Al$_{3}$As$_{2}$Sb (I$\bar{4}$m2) / PBEsol / volumetric mass density: 3.911 g cm⁻³ / average distance from each atom to its closest neighbor: 2.509 angstrom / lattice constant a: 4.135 angstrom / unit cell dimension c: 17.51 angstrom / average distance from the Sb site to its 4 nearest neighbors: 2.624 angstrom